Simulation summary

Compound; Space group; Case; Theory; Remark; ⁷³Ge Fermi contact hyperfine interaction [MHz]; b(⁷³Ge) (hyperfine tensor with A∥ = a + 2b) [MHz]
α-quartz germanium dioxide; P3_121, No. 152; oxygen vacancy (VO), charge +1, spin 1/2, about C1 symmetry, nucleus: Ge with 4 O at 1.74 to 1.75 Å, 3.18 Å from the atom with the most spin; r²SCAN on HSE06 geometries; "this charge is never the stable one; the isotropic part lacks core polarization"; -27.9; -1.14
diamond-cubic germanium; Fd-3m, No. 227; germanium vacancy (VGe), at the measured lattice, charge -2, spin 1, about C3v symmetry, nucleus: Ge with 4 Ge at 2.45 to 2.51 Å, 2.51 Å from the atom with the most spin, mean of 6 alike; HSE06 hybrid DFT; "the ground state is unsure; probably depends on the cell's size; sensitive to the k-mesh; rough, as it's sensitive to the k-mesh; the isotropic part lacks core polarization"; -7.25; -1.54
zinc-blende Si0.5Ge0.5; -; hydrogen-vacancy pair (H(i)–V(Si)), an ordered alloy, charge -1, spin 1, about C3v symmetry, nucleus: Ge with 4 Si at 2.40 to 2.42 Å, 4.09 Å from the atom with the most spin, mean of 6 alike; DD-PBE0 on HSE06 geometries; the isotropic part lacks core polarization; -4.22; -0.92
β-Si3N4; P63/m; Ge on Si's site next to a vacancy of Si, charge -1, spin 1/2, about C1 symmetry, nucleus: Ge with 4 N at 1.80 to 1.87 Å, part of the defect, 3.73 Å from the atom with the most spin; r²SCAN on HSE06 geometries; the isotropic part lacks core polarization; -0.05; -0.05
diamond cubic silicon; -; iron-germanium pair (Fe(i)–Ge(Si)), charge +1, spin 3/2, about Cs symmetry, nucleus: Ge with 4 Si at 2.39 to 2.43 Å and 1 Fe at 2.83 Å, part of the defect, 2.83 Å from the atom with the most spin; HSE06 hybrid DFT; the isotropic part lacks core polarization; -2.56; 0.23
alpha-quartz silica; -; phosphorus-germanium pair (PSi–GeSi), charge 0, spin 1/2, about C1 symmetry, nucleus: Ge with 4 O at 1.78 to 2.12 Å, part of the defect and with the most spin; DD-PBE0 on HSE06 geometries; "this charge is never the stable one; the isotropic part lacks core polarization"; -897; -16.9